Simulation summary

compound & space group & case & functional & remark & result \\
\hline
Re adatom on free-standing DV-graphene & - & adsorption site, 70-atom periodic sheet & r2SCAN+rVV10 & - & electron work function at the surface on the atom's side 4.14 eV \\
Co (cobalt) & P6$_{3}$/mmc, hexagonal & free-standing [0001] nanowire (d = 1.05 nm), 33 atoms per unit cell & RPBE on rescaled PBEsol geometries & this method missed its lab check on elements' work functions & WF 4.20 eV \\